Calculated properties

Task: estimate the HSE06 hybrid DFT result for a neutral vacant Sc site (8-fold site) in orthorhombic Mg5Sc3 (Cmmm, no. 65) (32-atom simulation cell, Mg-rich chemical potentials) (remark: doubtful: it includes the strain energy of another functional's geometry).
Answer: defect formation energy 1.01 eV

Task: estimate the r2SCAN+D3(BJ)-ATM result for the (101) surface of Mg2Rh2Zn (P4/mbm) (13.2 Å film).
Answer: E_vac − E_F 3.85 eV

Q: What does HSE12s give for a 2D sheet of monoclinic Hf2S10SnTi2 (C2/m, no. 12) (1L)?
A: The E_vac − E_VBM is 7.02 eV.

Task: estimate the DFT-LDA result for orthorhombic ordered Li4OBr1.5Cl0.5 (Amm2, no. 38).
Answer: Li4OBr2–Li4OCl2 mixing energy (I4/mmm endmembers as reference) 3.678 meV per atom